Computed values

According to DD-r2SCANH, Ga4AlP5 (I-4m2) (at 1.5 GPa) has a calculated smallest direct gap of 2.307 eV and a median energy of the optical transitions of 5.531 eV.
At the r²SCAN level, monoclinic C5H5ClIAs (No. 11) (at 1 GPa) (remark: doubtful) shows an electron effective mass of 1.54 m_e.
According to SOGGA, monoclinic Al1 Ga1 O3 (No. 15) (+1.6% biaxial strain in (001), no Poisson relaxation) has a hole mass (harmonic mean over directions) of 2.028 m_e.
At the PET-MAD-S 1.6 (machine-learned potential) level, rhombohedral ordered AlAs0.4Sb0.6 (No. 160) shows a formation energy of -0.4 eV/atom.
At the r²SCAN level, tetragonal Cu3 Ni2 Pd2 Ti1 (No. 99) shows a density of states within about 0.2 eV of the Fermi level of 0.285 states/eV per atom.
At the LDA level, tetragonal Au2 Ge1 P4 Sn1 (No. 121) shows a density of states within about 0.2 eV of the Fermi level of 0.372 states/eV per atom.
According to r²SCAN, FeCo7 (Pmmm) has a density of states within about 0.2 eV of the Fermi level of 0.628 states/eV per atom, a spin polarisation near the Fermi level of -60.16 %, a largest spin moment on one atom of 2.863 μB and an energy relative to the Fm-3m structure of 7.05 meV/atom.
At the r²SCAN level, In2Ga2ZnCuO8 (Pm) (+2% uniaxial strain along [010]) shows a longest distance from O to its first shell of neighbours of 2.226 Å and a mean transverse strain of -0.802 %.
At the LDA level, GeBr4 (I-42m) (at 6 GPa) shows a calculated smallest direct gap of 2.298 eV.
According to BEEF-vdW, triclinic C16H22Br6F2N2Si (No. 2) has a calculated smallest direct gap of 2.292 eV.
At the revTPSS level, rhombohedral Ge5 Ni1 Pt4 Ti5 (No. 160) (remark: doubtful: it includes the strain energy of another functional's geometry) shows a formation energy of -0.8 eV/atom.
At the HSE06 level, orthorhombic Al2 Ru1 (No. 70) (under biaxial strain of -1% in the (001) plane) shows a volume of 13 Å³/atom.
At the rev-vdW-DF2 level, rhombohedral Ga1 In3 Se2 Te2 (No. 160) (+2.4% biaxial strain in (0001), no Poisson relaxation) shows an energy relative to the unstrained cell of 7.903 meV/atom and a mean in-plane stress, positive in tension of 1.629 GPa.
According to EAM (force field), Co3CuAl3 (R3m) (remark: doubtful: it relaxed to a cell whose proportions differ from the given one's by over 8%) has a lowest optical phonon at the zone centre (negative if imaginary) of 47.17 cm⁻¹.
At the GGA-PBEsol level, monoclinic As1 La3 S3 (No. 11) (uniaxial strain ε = -0.8% along [001]) (remark: doubtful: the gap is so narrow that the bands may be crossed or inverted) shows a calculated band gap of 0.1 eV.
According to HSE12s, LaAu2SbAs (P4/nmm) has a volume of 24 Å³/atom.
According to mBEEF, monoclinic Cd3 Zn8 (No. 12) has a calculated band gap of 0.0 eV.
According to SevenNet-0 (machine-learned potential), hexagonal C2 Se1 Sn1 Ta4 (No. 187) has a bulk modulus of 168 GPa.
At the r²SCAN level, orthorhombic Nb5 P6 Ta1 (No. 38) (-3% biaxial strain in (100), no Poisson relaxation) shows a mean distance to the nearest neighbour of 2.497 Å, a shortest distance from Nb to its first shell of neighbours of 2.496 Å and a longest distance from Nb to its first shell of neighbours of 2.499 Å.
According to GGA-PBEsol, BaSiTe3 (C2/m) (remark: without LO-TO splitting) has a highest zone-center phonon of 380 cm-1.
According to WC, tetragonal Ag1 Cr1 Li1 O4 (No. 82) (uniaxial strain ε = +3.6% along [001]) has an energy relative to the unstrained cell of 1.367 meV/atom, a uniaxial stress, positive in tension of 0.877 GPa and a median energy of the optical transitions of 5.116 eV.
According to HSE06, μ-Nb6Fe7 has a density of states within about 0.4 eV of the Fermi level of 0.594 states/eV per atom, a spin polarisation near the Fermi level of 38.03 % and a largest spin moment on one atom of 3.049 μB.
At the r²SCAN level, trigonal Hf2 Pt1 S4 Te2 (No. 156) (same cell size and shape as Hf2ZrS4Te2) shows a calculated band gap of 0.0 eV.
At the HSE06 level, Fe2NiB (I-4) (+1% uniaxial strain along [001]) shows a calculated band gap of 0.0 eV.
According to SevenNet-0 (machine-learned potential), tetragonal Ba2 S5 Zr2 (No. 123) has an elastic constant C44 of 15.67 GPa, a Poisson's ratio (Hill average) of 0.339, a longitudinal speed of sound in a polycrystal of 4.457 km/s, a transverse speed of sound in a polycrystal of 2.200 km/s and an elastic Debye temperature of 247.0 K.
At the HSE06 level, monoclinic Ca3 Cd2 Ge4 (No. 12) shows a calculated band gap of 0.0 eV.
At the LDA level, monoclinic C4 Se6 (No. 14) shows an electron effective mass of 1.28 m_e.
According to r²SCAN, tetragonal Pt4 Sc5 Zn1 (No. 123) has a formation energy of -1.2 eV/atom.
According to PET-MAD-S 1.6 (machine-learned potential), trigonal N2 Na2 Ti1 (No. 164) has a shear modulus (Hill average) of 40.24 GPa, a Young's modulus (Hill average) of 96.83 GPa, an elastic constant C11 of 164.3 GPa, an elastic constant C12 of 31.31 GPa, an elastic constant C13 of 2.36 GPa and an elastic constant C33 of 107.3 GPa.
At the LDA level, orthorhombic Pd2 Ru3 Sc6 (No. 71) shows a density of states within about 0.4 eV of the Fermi level of 0.504 states/eV per atom.
At the HSE06+D3 level, C7H7NO2Te4 (P21/c) shows a calculated band gap of 1.2 eV.
At the GGA-PBEsol level, trigonal Be3 Cd3 S2 Se4 (No. 156) shows an electron effective mass of 0.17 m_e.